Within r2SCAN, TaWB2 [Pmc21] is found to have an interband contribution to ε_2 at 3 eV of 16 and an interband contribution to ε_2 at 5 eV of 12.

Within r2SCAN+rVV10 shifted to the HSE06 gap, RbAuP [Cmce] is found to have a long-wavelength limit of the optical refractive index n_∞ of 2.65, an optical permittivity ε_opt of 7.03, an optical constant n at 589 nm of 3.07, a double refraction at long wavelengths of 0.460, a refractive-index anisotropy at 589 nm of 0.786 and a direct absorption onset at α = 1 μm⁻¹ of 1.82 eV.

TaVRh [Amm2] was studied in r2SCAN, where its N(E_F) equals 0.98 per eV per atom.

Sc3Zr3FeBi2 [P-62m] was studied in r2SCAN, where its DOS at E_F with SOC equals 0.54 per eV per atom.

EuSb2F12 [C2] was studied in r2SCAN+rVV10, where its 5p-projected electron count per Sb site in the occupied bands equals 0.8, its occupied Sb 5p band centre relative to E_F equals -9.23 eV, its 2p-projected electron count per F site in the occupied bands equals 5.4 and its occupied F 2p band centre relative to E_F equals -7.13 eV.

Fe2Ga [P63/mmc] was studied in r2SCAN, where its CIELAB lightness L* equals 78, its color coordinate a* equals -1, its CIELAB b* (+ yellow, − blue) equals 3 and its chroma C* equals 3.

Within r2SCAN, CrNi3Ir [P21/m] is found to have an average net Bader charge per Cr atom of 0.79 e, an average net Bader charge per Ni atom of -0.03 e and an average net Bader charge per Ir atom of -0.69 e.

Within r2SCAN, Mn13Si3 [P4mm] is found to have a ΔH_f of -0.2 eV/atom.

SrCa2Cu2Ge2 [R-3m] was studied in r2SCAN, where its Cu–Ge nearest-neighbor distance equals 2.56 angstrom, its Ca–Ge nearest-neighbor distance equals 2.91 angstrom and its Sr–Cu nearest-neighbor distance equals 3.36 angstrom.

Mo2C [P-31m] was studied in r2SCAN, where its elastic stiffness C11 equals 500 GPa, its elastic stiffness C12 equals 191 GPa, its elastic stiffness C13 equals 236 GPa, its elastic stiffness C33 equals 481 GPa, its elastic stiffness C44 equals 176 GPa and its elastic stiffness C15 equals -4.2 GPa.

Sc3HfZn2 [P4/mmm] was studied in r2SCAN, where its plasma frequency equals 3.28 eV, its r.m.s. Fermi speed equals 3.23 ×10⁵ m/s, its product of resistivity and mean free path equals 15.8 ×10⁻¹⁶ Ω m², its smallest principal plasma frequency equals 2.14 eV, its maximum Drude plasma frequency equals 3.72 eV and its product of resistivity and electron mean free path along the most favourable axis equals 12.7 ×10⁻¹⁶ Ω m².

Within r2SCAN, Ca2ZnCrN4 [Pmn21] is found to have an abs(C_Q) for Zn of 14.3 MHz, a highest pure quadrupole resonance frequency of zinc of 3.87 MHz, a principal EFG component V_zz at the Cr site of -4.22 ×10²¹ V/m², a Cr quadrupolar asymmetry parameter η_Q of 0.57, an abs(C_Q) for Cr of 15.3 MHz and a highest pure quadrupole resonance frequency of chromium of 8.05 MHz.

Within r2SCAN, ZrPdCuAl [P-3m1] is found to have a resistivity × MFP, worst axis of 37.7 ×10⁻¹⁶ Ω m².

Within r2SCAN+rVV10, Ca2CdAsP [Cmc21] is found to have a mean Ca Bader volume of 14.6 Å3, a mean Cd Bader volume of 21.4 Å3, a mean As Bader volume of 35.6 Å3 and a mean P Bader volume of 35.5 Å3.

C6H12N2O5 [C2/c] was studied in r2SCAN+rVV10, where its 2p-projected electron count per N site in the occupied bands equals 4.2 and its normalized first moment of the occupied N 2p projected density of states about the VBM equals -4.76 eV.

Within r2SCAN, EuY3V4O16 [C222] is found to have a 5d-projected electron count per Eu site in the occupied bands of 1.1, a normalized first moment of the occupied Eu 5d projected density of states about the VBM of -2.74 eV, a 4f-projected electron count per Eu site in the occupied bands of 6.1, a normalized first moment of the occupied Eu 4f projected density of states about the VBM of -0.74 eV, a 4d-projected electron count per Y site in the occupied bands of 1.1 and a normalized first moment of the occupied Y 4d projected density of states about the VBM of -2.69 eV.